Computed values

Crystal, Symmetry, System, Theory, Remark, Result
alpha-quartz SiO2, P3221, "Ge_{Si}-F_{i}, charge -1, atom: F with 1 Ge at 1.84 Å, part of the defect", HSE06 ΔSCF on r2SCAN geometries, "such values missed their lab check, which had only other elements", core-level F 1s binding-energy shift (relative to F on O's site at charge +1) -7.54 eV
"AlN(0001), with NH2 on three in four of the top Al atoms and NH3 on the rest", -, "F atom (no bond to the surface; accepting 3 H bonds from N) of reacted XeF2 (split into Xe (with no bond to the surface), F (with no bond to the surface) and F (on Al)), coverage 1.00 per nm²", r2SCAN ΔSCF on r2SCAN+rVV10 geometries, not checked against measurements; the slab has an unscreened polarization field; other products may be lower, core-level F 1s binding-energy shift (relative to F bonded to Xe in gaseous XeF2) -5.18 eV; initial-state part of the F 1s shift (relative to F bonded to Xe in gaseous XeF2) -4.39 eV; final-state (screening) part of the F 1s shift (relative to F bonded to Xe in gaseous XeF2) -0.79 eV